DFT results

[r²SCAN] amorphous phase of InGaZnO4 (3 K/ps quench), nearest metal to an H on metal at an O vacancy holding two H (charge +2) (remark: such values missed their lab check; a learned potential made the glass; some sites include a lasting rearrangement of the glass): mean absolute ⁷¹Ga quadrupolar coupling constant C_Q over 5 sites where that atom is Ga = 14.8 MHz, lower end of the range of unsigned ⁷¹Ga quadrupole couplings C_Q at 5 such gallium sites = 7.5 MHz, greatest absolute value of e²qQ/h (C_Q) for ⁷¹Ga among 5 such sites occupied by gallium = 24.2 MHz, 1σ site-to-site scatter of the unsigned ⁷¹Ga quadrupole coupling C_Q (e²qQ/h) for 5 sites where the atom in question is Ga = 6.0 MHz